DFT results

PBEsol ΔSCF on r²SCAN geometries gives a Ti atom (bonded to 2 O at 1.86 to 2.00 Å and 5 N at 2.10 to 2.42 Å; bonded to the added O; in the electrode's outer plane) at interstitial O (1.9 Å into the amorphous ZrO2 from the electrode's outer plane) in a stack of sandwich of non-crystalline ZrO2 between TiN(001) slabs (oxygen content raised by 5.2 atoms per nm²) (remark: atoms' shifts narrowly missed their lab check; one small model of the interface; includes a wider rearrangement of the stack) a Ti 2p3/2 XPS peak position in binding energy (EF = 0, calibrated to one measured peak) of 456.46 eV, a Ti 2p binding energy shift with respect to the average peak position within the electrode without the defect of 0.93 eV, a Ti 2p ΔBE (initial-state part, ref. mean BE inside the electrode without the defect) of 0.72 eV and a ΔEB(Ti 2p), final-state component, with zero at the mean line inside the electrode of the defect-free stack of 0.21 eV.